DFT results

Crystal & System & Theory & Remark & Vertical charge transition level above the VBM of amorphous Si3N4 (charge 0 → -1) [eV] & Structural relaxation energy after vertical charging, q = 0 to q = -1 [eV] & Vertical charge transition level above the VBM of amorphous Si3N4 (charge -1 → 0) [eV] & Structural relaxation energy after vertical charging, q = -1 to q = 0 [eV] & Total mass-weighted displacement, 0/-1 [amu^½ Å] \\
\hline
N interstitial defect near the interface between SiO2 and the underlying Si3N4 & in amorphous Si3N4, 1.3 Å from interface 1, coordinated by 1 N and 1 Si in charge state +1 and by 1 N and 2 Si in charge state -1 & HSE06 & one site in one model; this method missed its lab check; includes rebonding & 3.98 & 1.29 & 1.00 & 1.69 & 3.3 \\